First-principles data

| Crystal | System | Theory | Remark | Result |
|---|---|---|---|---|
| amorphous SiOCN network in which 11% of the atoms are hydrogen (simulation cell Si40O40N18C10H14) | reaction Si-O + CH3OH → Si-OCH3 + H-O of one molecule with one Si-O bond, single representative site, Si-O length 1.64 Å, attacked Si coordination 2 O + 2 C, leaving O coordination 2 Si, Si-O-Si angle 120 deg, intact molecule beside the bond | r²SCAN+rVV10 | the glass is a bond-switching model | net charge on the attacked Si by Bader partitioning 2.98 e; atoms-in-molecules (AIM) net charge of the leaving oxygen -1.63 e; Bader charge on the O atom of the molecule -1.18 e; AIM charge on the hydrogen atom being transferred 0.62 e |
| hydrogenated amorphous silicon carbonitride (SiCN:H) with 21% H (modelled as Si46N32C26H28) | reaction Si-N + H2 → Si-H + H-N of one molecule with one Si-N bond, at one 1.81 Å bond picked as typical, with the attacked Si bonded to 3 N and 1 C, and the leaving N to 3 Si at angles of 113° and 121° to the bond, before the molecule comes | r²SCAN+rVV10 | the glass is a bond-switching model | net charge on the attacked Si by Bader partitioning 3.02 e; atoms-in-molecules (AIM) net charge of the leaving nitrogen -2.28 e |
| Zn2SiO4 (amorphous) | reaction Si-O + H2 → Si-H + H-O of one molecule with one Si-O bond, at one 1.62 Å bond picked for a low transition state, with the attacked Si bonded to 4 O, and the leaving O to 1 Si and 2 Zn at angles of 120° and 141° to the bond, with the molecule beside it, before it reacts | r²SCAN+rVV10 | a learned potential made the glass | net charge on the attacked Si by Bader partitioning 3.24 e; atoms-in-molecules (AIM) net charge of the leaving oxygen -1.49 e; net Bader charge on the reacting molecule's attacking H -0.01 e; AIM charge on the hydrogen atom being transferred 0.01 e |
| hydrogen-free silicon oxycarbide glass with 9 atomic percent carbon (simulated as Si42C10O64) | reaction Si-O + CH3OH → Si-OCH3 + H-O of one molecule with one Si-O bond, TS, one typical site with d(Si–O) = 1.66 Å and ∠Si–O–Si = 129° before reaction, attacked Si bound to 3 O + 1 C, leaving O to 2 Si | r²SCAN+rVV10 | the glass is a bond-switching model | net charge on the attacked Si by Bader partitioning 3.11 e; atoms-in-molecules (AIM) net charge of the leaving oxygen -1.54 e; Bader charge on the O atom of the molecule -1.32 e; AIM charge on the hydrogen atom being transferred 0.65 e |
| amorphous Si40C44H60 (SiC:H, [H] = 42 at.%) | reaction Si-C + H2S → Si-SH + H-C of one molecule with one Si-C bond, at one 1.9 Å bond picked for a low transition state, with the attacked Si bonded to 4 C, and the leaving C to 4 Si at angles of 86°, 121° and 122° to the bond, with the molecule beside it, before it reacts | r²SCAN+rVV10 | the glass is a bond-switching model | net charge on the attacked Si by Bader partitioning 2.72 e; atoms-in-molecules (AIM) net charge of the leaving carbon -2.67 e; Bader charge on the S atom of the molecule 0.10 e; AIM charge on the hydrogen atom being transferred -0.05 e |